| Formula | Symmetry | Theory | Result |
|---|---|---|---|
| La2ScPd3Al4 | P-4m2 | r2SCAN | average La Bader charge 1.46 e; average Sc Bader charge 1.36 e; average Pd Bader charge -2.35 e; average Al Bader charge 0.69 e |
| ScCuAg2 | I-4m2 | r2SCAN | average Sc Bader charge 1.60 e; average Cu Bader charge -0.41 e; average Ag Bader charge -0.59 e |
| La2AsBr2 | P-3m1 | r2SCAN+rVV10 | average La Bader charge 1.67 e; average As Bader charge -1.84 e; average Br Bader charge -0.75 e |
| trigonal Sc<sub>3</sub>Ag<sub>2</sub>Zn | No. 164 | r2SCAN | average Sc Bader charge 1.52 e; average Ag Bader charge -1.61 e; average Zn Bader charge -1.34 e |
| tetragonal Zr<sub>2</sub>Ru<sub>5</sub>B<sub>2</sub>P | No. 127 | r2SCAN | average Zr Bader charge 1.68 e; average Ru Bader charge -0.43 e; average B Bader charge -0.39 e; average P Bader charge -0.40 e |
| Mg3CuAu12 | P4/mmm | r2SCAN | average Mg Bader charge 1.65 e; average Cu Bader charge 0.40 e; average Au Bader charge -0.45 e |
| tetragonal Ta<sub>4</sub>Ni<sub>4</sub>Ir<sub>5</sub> | No. 87 | r2SCAN | average Ta Bader charge 1.54 e; average Ni Bader charge -0.23 e; average Ir Bader charge -1.04 e |
| triclinic BaCaCo<sub>2</sub>Fe<sub>2</sub>O<sub>7</sub> | No. 1 | r2SCAN+U | average Ba Bader charge 1.60 e; average Ca Bader charge 1.60 e; average Co Bader charge 1.27 e; average Fe Bader charge 1.76 e; average O Bader charge -1.32 e |